Computed values

At the RPBE level, a (2-1-13)-oriented Chevrel-phase Mo3Se4 surface shows an electron work function of 5.14 eV.
At the r2SCAN meta-GGA level, a (11-24)-oriented PrNiSb surface (space group P63/mmc, #194) (spin polarisation off) shows an electron work function of 3.36 eV.
According to r2SCAN meta-GGA, a (1 0 3)-oriented TmCu2Ge2 surface (space group I4/mmm, #139) has an electron work function of 4.24 eV.
According to r2SCAN meta-GGA, a (1 1 -3)-oriented La5Al2 surface (space group C2/c, #15) has an electron work function of 3.16 eV.
At the r2SCAN meta-GGA level, the (001) surface of TiNbOs (space group Cmcm) shows an electron work function of 4.54 eV.
At the r2SCAN+rVV10 level, the (112) surface of MnRh4In3 (space group P4/mmm) shows an electron work function of 4.66 eV.
According to r2SCAN meta-GGA, a (2 2 1)-oriented B2 TiZn surface has an electron work function of 3.91 eV.
According to r2SCAN meta-GGA, the (110) surface of La2CuGe6 (space group Amm2) has an electron work function of 3.58 eV.